Formula, Symmetry, System, Functional, Remark, Result
Mg3STe2, Imm2, -, B1WC, -, calculated bandgap energy 2.82 eV
PtRh4Ta5, P4/mmm, "(110) surface, 6.0 Å thick film", DFT-r2SCAN, -, work function φ 4.50 eV
GaCoGe, F-43m, "(110) surface, 7.9 Å thick film", DFT-HSE06, -, DOS within ~0.2 eV of EF 0.452 states/eV per atom
alpha-strontium metasilicate, C2/c, "point defect Ba_Sr (site 1 of 2), 1-in-6 replacement", DFT-PBEsol, -, substitutional energy 0.21 eV
In4PAsSb2, P3m1, "Se substituting for As, 1 in 4", r2SCAN+rVV10, -, substitutional energy -0.02 eV
Co2La3Ge4, C2/m, "(010) surface, 6.2 Å thick film", HISS, -, DOS within ~0.2 eV of EF 0.456 states/eV per atom
CaS2C2O6F6, R-3, -, HSE06+D3, -, calculated bandgap energy 8.49 eV
NiHfGe2, P4/nmm, "point defect Ge_i^{×}, 32-atom cell, μi = μi(pure element)", r2SCAN+rVV10, -, formation energy E_f 3.24 eV
Nb2CN, Cmc21, "(110) surface, 8.2 Å film", SevenNet-0 (machine-learned potential), -, specific surface energy 1.80 J m⁻²
La6AsP2Te3, P-1, -, BEEF-vdW, -, DOS within ~0.4 eV of EF 0.497 states/eV per atom
Sc3Rh4Zn, R-3m, "(10-10) surface, 3.8 Å film", HISS, -, work function φ 3.74 eV
Na2AgSbBr6, R3, "neutral Ag-on-Na antisite (site 2 of 2), 40-atom cell, from the pure elements", DFT-HSE06, doubtful: it includes the strain energy of another functional's geometry, formation energy E_f 2.47 eV